## Mg₂Pd₃Sn₃ (No. 193)
HSE results
mean density of states in a window of roughly ±0.4 eV centred on EF: 0.281 states/eV per atom

## ordered Hf₀.₅Zr₀.₅TaSe₄ (No. 12), two-dimensional (2D) nanosheet, 2L
r2SCAN+D3(BJ) results
cleavage energy: 0.44 J m-2

## SrY₂Ag₂Al₇ (No. 166)
HSE results
mean density of states in a window of roughly ±0.4 eV centred on EF: 0.322 states/eV per atom

## TaCoAl (No. 189)
revTPSS results
mean density of states in a window of roughly ±0.4 eV centred on EF: 0.628 states/eV per atom

## In4AlAs3Sb2 (P1), Hf substituting for In (site 2 of 4), 1 in 12
HSE results
remark: doubtful
substitution energy: 1.10 eV

## VPt₂S₄Te₂ (No. 12), two-dimensional (2D) nanosheet, layer number N = 1
MACE-MPA-0 (machine-learned potential) results
remark: doubtful: it includes the strain energy of another functional's geometry
formation energy from the elements: -0.36 eV/atom

## Pd₂CuAl (No. 139), (100) slab, 8.0-Å-thick slab
MS0 results
calculated VBM–CBM gap: 0.00 eV

## CoTeMoO₆ (No. 18), two-dimensional (2D) nanosheet, 2L
HSE results
remark: not the ground state
total magnetic moment per atom: 0.33 μB per atom

## BaRuV₂O₈ (No. 164), Sn(V) defect, on 1 of 6 sublattice sites
r²SCAN results
average bond length at the dopant site (4 nearest neighbors): 1.952 Å
relative change in mean atomic volume: -4.624 %

## Pb₃Sn₂Se₄Te (No. 160)
r²SCAN results
mh* (harmonic average over directions): 0.121 m₀

## Cr₃Rh₄ (No. 12), (001) slab, 11.6-Å-thick slab
WC results
mean density of states in a window of roughly ±0.2 eV centred on EF: 1.300 states/eV per atom

## ordered HgS₀.₅Se₀.₅ (No. 122), (110) slab, 6.4-Å-thick slab
r2SCAN+rVV10 results
electron affinity (EA): 4.60 eV

## Cu₂HgSnS₂Te₂ (No. 42), Ga(Hg) defect, on 1 of 4 sublattice sites
AM05 results
remark: doubtful: it includes the strain energy of another functional's geometry
substitution energy: -0.45 eV

## KAg₃Te₂ (No. 12), (110) slab, 8.6-Å-thick slab
PBEsol+D3(BJ) results
electron affinity (EA): 3.05 eV

## Sr₂SnO₄ (No. 64), vanadium on the tin site, on 1 of 4 sublattice sites
GGA-PBEsol results
net spin magnetic moment per cell: 1 μB
max. atomic spin moment ms: 0.800 μB

## Ca₂CoC (No. 122), Ba(Ca) defect, on 1 of 12 sublattice sites
GGA-PBEsol results
substitution energy: 0.50 eV